First-principles data

Calculations on Ti substituting for Ni at the Σ5 (310)[001] symmetric tilt grain boundary in CsCl-type NiAl (1.29 solute atoms per nm²) with PBEsol (remark: not checked against measurements) yield a segregation energy at the most favorable site relative to the corresponding bulk NiAl site, negative if segregating of -1.54 eV.

Calculations on the gas-phase reaction Fe(acac)2 + H2O → Fe(OH)(acac) + Hacac (acac: acetylacetonato) with ωB97M-V yield a transition-state imaginary wavenumber (magnitude) of 226 cm^-1, an internuclear distance of the partially broken O-H bond in the activated complex of 1.321 angstrom, an internuclear distance of the partially broken Fe-O bond in the activated complex of 3.732 angstrom, a r‡(O···H), forming of 1.106 angstrom and a r‡(Fe···O), forming of 1.927 angstrom.

Calculations on Al-doped SiGe (F-43m, 3.7×10²⁰ cm⁻³, 1.56% of Si sites substituted) (long-range-ordered alloy, regularly spaced neutral dopants, constrained to the pristine r2SCAN cell, no SO coupling) with LAK on r²SCAN geometries (remark: not checked against measurements) yield a carrier group velocity at the Fermi surface divided by that of the pristine host band, corrected for the array's zone folding of 0.97, an unfolded spectral weight at the Fermi wave vector k_F of 92 %, a site-projected band weight on Al (Fermi surface) of 1.9 % and a projection of the pristine host band onto the atom the dopant replaces, at the Fermi surface of 0.6 %.

With ωB97M-V//r²SCAN+rVV10, we obtain for the reaction Al* + 3 F* + HI(g) → Al vacancy + AlF2I(g) + HF(g) at a top Al atom (originally bonded to 2 O and 2 F) on F-covered amorphous Al2O3 (7.2 F atoms/nm²) (A = 1.11 nm² per surface cell) (remark: r2SCAN+rVV10 missed its lab check on which materials etch; one patch of a glass that a learned potential made; the surface is metastable, as it has a lower form) an overall reaction energy per removed atom of 3.48 eV.